Calculated properties

At the sX-LDA level, CuAuCdSiTe4 in I-4, #82 shows an enthalpy of mixing ΔH_mix from the I-42m end members Cu2CdSiTe4 and Au2CdSiTe4 of -0.792 meV per atom.